Within r²SCAN, SiO2 (P41212) (α-cristobalite structure, in tension along [100], other stresses relaxed) is found to have a distance between the Si-O neighbours that the load stretches most (at 0% tensile strain) of 1.614 Å, a distance between the Si-O neighbours that the load stretches most (at 1% tensile strain) of 1.613 Å, a distance between the Si-O neighbours that the load stretches most (at 2.5% tensile strain) of 1.612 Å, a distance between the Si-O neighbours that the load stretches most (at 5% tensile strain) of 1.611 Å, a distance between the Si-O neighbours that the load stretches most (at 6.2% tensile strain) of 1.611 Å and a distance between the Si-O neighbours that the load stretches most (at 6.9% tensile strain) of 1.611 Å.